Calculated properties

With ωB97X-D3(BJ), we obtain for gaseous Mg(OEt)2 (name: diethoxomagnesium) a net atomic charge of magnesium in the Hirshfeld scheme of 0.79 e and a Hirshfeld charge on each ethoxo ligand of -0.39 e.

Calculations on CF on the Si(100)-(2×1):Cl surface, one Cl on every dimer atom (coverage 0.85 per nm², reacted: its C on 2 Si, inserted into a surface bond, and in the surface 1 Si-Si bond opened) with HSE06-D3//r²SCAN+rVV10 (remark: not checked against measurements; other products may be lower) yield an adsorption energy of the reacted state relative to the gas-phase molecule (negative if exothermic) of -3.20 eV.